DFT results

lone Au adatom on Au(111) strained biaxially by −1.5%; GGA-PBEsol (remark: the same calculation in r2SCAN+rVV10 missed its lab check on metal adatoms); adsorption energy referenced to the isolated gas-phase atom (negative if bound): -2.756 eV
isolated Cu adatom on Ru(0001) whose top layer contains Ir at a fraction of 1/4; GGA-PBEsol (remark: the same calculation in r2SCAN+rVV10 missed its lab check on metal adatoms; the added element's arrangement is assumed); adsorption energy referenced to the isolated gas-phase atom (negative if bound): -3.602 eV
Sn/θ-TaN(0001) (single adatom, clean Ta-terminated surface); rev-vdW-DF2 (remark: the same calculation in r2SCAN+rVV10 missed its lab check on metal adatoms); adsorption energy referenced to the isolated gas-phase atom (negative if bound): -4.514 eV
a single Al adatom on Mo(110); GGA-PBEsol (remark: the same calculation in r2SCAN+rVV10 missed its lab check on metal adatoms); adsorption energy referenced to the isolated gas-phase atom (negative if bound): -4.207 eV
isolated Ru adatom on Co(0001) whose top layer contains W at a fraction of 1/4; r2SCAN+rVV10 (remark: this method missed its lab check on metal adatoms; functionals disagree on its spin; the added element's arrangement is assumed); adsorption energy referenced to the isolated gas-phase atom (negative if bound): -5.219 eV
single Ir adatom on uncoated TiC(100); RPBE (remark: the same calculation in r2SCAN+rVV10 missed its lab check on metal adatoms); adsorption energy referenced to the isolated gas-phase atom (negative if bound): -4.374 eV
lone Cl ad-atom on Al(111); RPBE (remark: not checked against measurements); adsorption energy referenced to the isolated gas-phase atom (negative if bound): -3.319 eV
single Ir adatom on Cu(100) with both in-plane lattice constants reduced by 1.5%; GGA-PBEsol (remark: the same calculation in r2SCAN+rVV10 missed its lab check on metal adatoms); adsorption energy referenced to the isolated gas-phase atom (negative if bound): -5.705 eV
single Nb adatom on 1 ML pseudomorphic Nb/W(110); RPBE (remark: the same calculation in r2SCAN+rVV10 missed its lab check on metal adatoms; the added element's arrangement is assumed); adsorption energy referenced to the isolated gas-phase atom (negative if bound): -4.780 eV
a single Si adatom on bare Si(100), with buckled dimers (p(2×2)); rev-vdW-DF2 (remark: not checked against measurements); adsorption energy referenced to the isolated gas-phase atom (negative if bound): -3.991 eV
a single Mo adatom on Rh(110); r2SCAN+rVV10 (remark: this method missed its lab check on metal adatoms; the adatom is metastable, as it's lower once it enters or rearranges the surface; the slab's magnetism may be an artefact); adsorption energy referenced to the isolated gas-phase atom (negative if bound): -5.244 eV
isolated W adatom on Ta(110) whose top layer contains Sn at a fraction of 1/4; RPBE (remark: the same calculation in r2SCAN+rVV10 missed its lab check on metal adatoms; the added element's arrangement is assumed); adsorption energy referenced to the isolated gas-phase atom (negative if bound): -5.300 eV
single Al adatom on uncoated GaN(10-10); HSE06+D3(BJ)//r2SCAN+rVV10 (remark: the same calculation in r2SCAN+rVV10 missed its lab check on metal adatoms); adsorption energy referenced to the isolated gas-phase atom (negative if bound): -3.039 eV
single Mo adatom on Ir(111) with both in-plane lattice constants reduced by 1.5%; GGA-PBEsol (remark: the same calculation in r2SCAN+rVV10 missed its lab check on metal adatoms); adsorption energy referenced to the isolated gas-phase atom (negative if bound): -5.617 eV
a single H adatom on bare tetragonal W2N(001), of the β-Mo2N type; r2SCAN+rVV10 (remark: not checked against measurements; the slab's magnetism may be an artefact; the surface is metastable, as it has a lower form); adsorption energy referenced to the isolated gas-phase atom (negative if bound): -3.079 eV